DFT results

crystal  space group  case  theory  remark  result
CsCl  -  (110)-oriented slab, thickness ≈ 14 Å  PBE0+D3(BJ)-ATM  -  electron affinity 0.5 eV
MoNbS$_4$  P$\bar{6}$m2  Bi substitutional on Mo (BiMo), 1/4 substitution  optB88-vdW  doubtful  density of states within about 0.4 eV of the Fermi level 0.517 states/eV per atom
PtInGa  F-43m  Ni substituting for Pt, 1 in 8  PET-OMat-S (machine-learned potential)  -  substitution energy 1.0 eV
inverse spinel Ga$_2$MgO$_4$  Imma  neutral vacancy on the Mg sublattice (VMg), 28 atoms per supercell  PBEsol  -  net spin moment of the cell 2 μB; largest spin moment on one atom 0.307 μB
triclinic In₄AlGaP₆  No. 1  -  PBEsol  -  volume 24 Å³ per atom
CaF2-type CoSi$_2$  -  (110) face, 5.6-Å-thick slab  PBEsol  -  density of states within about 0.2 eV of the Fermi level 0.496 states/eV per atom
ordered PtS$_{0.4}$Se$_{1.6}$  P1  -  rVV10  -  density of states within about 0.4 eV of the Fermi level 0.229 states/eV per atom
SnSi$_{11}$  Cm  Ga substitutional on Si (GaSi) (site 3 of 11), 1/33 substitution  GFN1-xTB (tight binding)  -  calculated gap between filled and empty levels 0.000 eV
AlCl3  C2/m  neutral Cl vacancy (site 1 of 2), under -1.5% of biaxial strain in the (001) plane, 32-atom cell  PBE+D3(BJ)  -  net spin moment of the cell 1 μB; largest spin moment on one atom 0.091 μB
SnHfS$_2$Se$_2$  -  two-dimensional structure  PBEsol  -  work function 6.1 eV
ordered AlP$_{0.6}$As$_{0.4}$  R3m  -  PBEsol  -  lattice constant a 3.928 Å; lattice constant c 48.08 Å
TaGeSi  P3$_2$12  (0001) face, 11.1-Å-thick slab  PBE  -  work function 4.5 eV